Computed values

Crystal	Symmetry	Theory	Result
CsGd2Ag3Se5	Cmcm	r2SCAN+rVV10 shifted to the HSE06 gap	theoretical absorption onset energy minus bandgap 0.21 eV; direct absorption edge (α = 10 μm⁻¹) 2.85 eV; absorption coefficient at 589 nm from direct transitions 0.00 per μm; limiting efficiency of a 0.5-micrometre-thick solar cell based on the direct absorption spectrum 16.4 %
La4Cu2Sn5	C2/m	DFT-r2SCAN	per-atom electron population of the occupied La(5d) states 2.2; occupied La 5d band center relative to the Fermi level -2.24 eV; per-atom electron population of the occupied La(4f) states 0.1; occupied La 4f band center relative to the Fermi level -1.57 eV; per-atom electron population of the occupied Cu(3d) states 9.7; occupied Cu 3d band center relative to the Fermi level -3.37 eV